First-principles data

1. Ti at the Σ11 (113)[1-10] symmetric tilt grain boundary of fcc Ir, substituting for Ir 2.3 Å from the boundary plane, one solute atom per 0.86 nm²: DFT-r2SCAN (remark: this method missed its lab check) E_seg relative to a substitutional site in bulk Ir (negative if bound) 0.00 eV
2. Th at the coincidence interface of Ir(111) with TiN(001), one solute atom per 1.02 nm², matched at 16:11 surface cells, rotated by 4.3°, TiN strained by 3.6% and 0.3%: DFT-r2SCAN (remark: not checked against measurements; an idealized interface, with no sites tried inside the TiN) minimum segregation energy over all sites, relative to a substitutional site in bulk Ir (negative if bound) -1.75 eV